Calculated properties

1. chalcopyrite ZnSnP2 (space group I-42d), Mg substituting for Sn, 1 in 10: r2SCAN+D3(BJ) substitutional energy 0.82 eV
2. Cu2 Pd5 Sb1 (space group Fmmm), bismuth on the antimony site, 1 in 4: r2SCAN+SOC (remark: doubtful: it includes the strain energy of another functional's geometry) substitutional energy 1.01 eV
3. Cl5 I1 Ru2 (space group Amm2), manganese on the ruthenium site, 1 in 8: HSE06 (remark: doubtful: it includes the strain energy of another functional's geometry) substitutional energy -2.32 eV
4. chalcopyrite AgGaS$_2$, molybdenum on the gallium site, 1 in 10: r2SCAN substitutional energy 2.10 eV